First-principles data

## ordered Ba₀.₂Ca₀.₈Se (space group R3̄m, No. 166), temperature: 300, bands: hse06, carriers: holes, doping: 19
strained cells' levels (r2SCAN, without spin-orbit coupling) results
DP constant for holes: 2.4 eV

## CaNb2O4 (space group Pbcm)
an independent-particle absorption spectrum (r2SCAN, shifted to HSE06's gap) results
theoretical blueshift of the optical absorption onset from the electronic band gap: 0.24 eV
birefringence Δn at 589 nm: 1.289
589 nm refractive index: 3.10

## monoclinic Co₄Al₁₃ (space group C2/m, No. 12)
DFT (r2SCAN) results
crystallographic density Dx: 4.09 g/cm3
energy relative to competing phases: 5 meV/atom
cohesive energy (E_coh): 4.20 eV per atom
density of states at the Fermi energy: 0.31 per eV per atom
measured: CoAl3.25 (alloy): density = 4.034 g/cm³ (X-ray)

## Lu₄SiAsSe₂ (space group I4̄m2, No. 119), spin-orbit: if heavy
Ziman's formula (on r2SCAN's electron-phonon coupling, with PBEsol's spin-orbit correction) results
relative increase in electron-phonon resistivity with temperature at 300 K in r²SCAN (spin-orbit correction included, if any): 0.361 % per K

## Ag₂MgSiS₄ (space group I4̄, No. 82), (1 1 0) facet
r2SCAN+rVV10 results
surface energy: 0.75 J m-2

## SrLa2Nb2WO12 (space group P21/c)
DFT (r2SCAN) results
crystallographic density Dx: 5.98 g/cm3
energy relative to competing phases: 13 meV/atom
cohesive energy (E_coh): 6.82 eV per atom

## magnesium titanium tantalum nitride MgTi₂Ta₂N₅ (space group R3̄m, No. 166)
DFT (r2SCAN) results
crystallographic density Dx: 9.16 g/cm3
energy relative to competing phases: 41 meV/atom
cohesive energy (E_coh): 6.67 eV per atom
density of states at the Fermi energy: 0.48 per eV per atom

## In2Ge3SiS2 (space group P3m1), (0001) surface
r2SCAN+rVV10 results
surface energy: 0.13 J m-2

## Bi3SbTe6 (space group P21/m)
r2SCAN+rVV10 results
mean atomic volume: 35.6 Å³/atom

## LiMg₆Ga₂AlTe₉ (space group Cm, No. 8), gap: HSE06, wavelength: 589, thickness: 500
r2SCAN with spin-orbit coupling, by independent particles and with the shift to HSE06's gap results
difference in optical absorption threshold between polarizations including spin-orbit interaction: 1.39 eV
upper limit of solar power conversion efficiency (PCE) for a 500 nm film with SOC included: 24.2 %
high-frequency dielectric constant in the independent-particle approximation with spin-orbit coupling: 6.25

## CdIn5S8 (space group F-43m)
r2SCAN+rVV10 results
ΔEf: -0.75 eV per atom

## gallium chromium nitride GaCr₁₂N₆ (space group R3̄, No. 148)
DFT (PBEsol) results
net magnetic moment μ: 0.00 μB per atom

## magnesium nickel hydride MgNi₄H₅ (space group I4/m, No. 87)
DFT (r2SCAN) results
ΔEf: -0.07 eV per atom

## CuAu-ordered GaAs₀.₅P₀.₅
Boltzmann equation in the hybrid HSE06 results
fractional contribution of the wave-like channel to κph at T = 300 K (BTE, HSE06 force constants): 0.00 %
lattice thermal conductivity anisotropy ratio κ_max/κ_min at 300 K (BTE, HSE06): 1.18
smallest principal value of the HSE06 BTE lattice thermal conductivity tensor at 300 K: 41.25 W/(m K)
average phonon linewidth as a percentage of frequency at 300 K from a BTE calculation at the HSE06 level: 0.50 %
average lattice thermal conductivity at 300 K (HSE06): 46.1 W/(m K)
measured: GaAs0.5P0.5 (alloy, F-43m): thermal conductivity = 0.14 W/(cm K) (polycrystal, 273 K, Te-, Se- or Si-doped, n = 2-4e18 cm-3)

## Ta2O5 (space group Pmmn)
hybrid DFT (HSE06) results
lattice thermal conductivity (LTC) along the highest-LTC direction, HSE06-BTE, 300 K: 18.96 W/(m K)

## Y-Zr-Ru compound YZrRu (space group Pnma, No. 62)
DFT (PBEsol) results
rigidity modulus: 29 GPa
modulus of elasticity: 81 GPa